Simulation summary

r²SCAN+rVV10 gives Pd(111) on top of Sr-ended SrHfO3(010) (orthorhombic perovskite structure) (remark: this method failed a lab check: a work of adhesion's change between two substrates) a work of separation of 1.16 J/m², a work of adhesion (at most twice the metal's surface energy) of 1.16 J/m² and a contact angle of 113 degrees.

r²SCAN+rVV10 gives a film of tetragonal Sn(100) on rhombohedral MoB2(10-14), lattice match 2 a work of separation of 1.83 J/m², a shortest distance across of 2.41 Å and a contact potential of -0.716 eV.

r²SCAN predicts that Er2MgGa2 (P4/mbm, tetragonal) has a bulk modulus of 71 GPa.

r²SCAN+rVV10 predicts that a film of rhombohedral Al4C3(0001) on hexagonal MoSe2(0001), lattice match 2 has a work of separation of 0.408 J/m², a shortest distance across of 3.21 Å and an interface dipole of -0.283 eV.

r²SCAN+rVV10 predicts that a film of tetragonal Bi2O2Se(101) on cubic Si(111) has a shortest distance across of 1.66 Å.

r²SCAN+rVV10 gives a film of B3 BeTe(110) on cubic BaSnO3(110), lattice match 4 a work of separation of 1.12 J/m², a shortest distance across of 1.49 Å and an interface dipole of 0.222 eV.

r²SCAN+rVV10 predicts that a film of face-centered cubic Rh(111) on hexagonal LaCu2(0001) has a work of separation of 3.71 J/m², a shortest distance across of 2.41 Å and a contact potential of 2.35 eV.

r²SCAN+rVV10 predicts that P21/m ZrTe3(001) on R-3m RbPrSe2(10-14) has a shortest distance across of 3.54 Å and an interface dipole of 0.362 eV.

r²SCAN+rVV10 predicts that a film of H-phase Ti2AlN(0001) on cubic HfO2(111) has a shortest distance across of 2.06 Å and an interface dipole of 1.33 eV.

r²SCAN+rVV10 predicts that a film of hexagonal TaSi2(10-10) on monoclinic Bi2In4S9(001) has a shortest distance across of 2.46 Å and an interface dipole of -0.886 eV.

r²SCAN predicts that Y5Pu3Se8 (R-3m, rhombohedral) (remark: the magnetic order is undecided) has a net magnetic moment of 1.10 μB/atom.

r²SCAN+rVV10 gives Fm-3m Au(110) on I4/mmm Sr2ZnN2(110), fit 4 (remark: this method failed a lab check: work of separation) a work of separation of 1.42 J/m².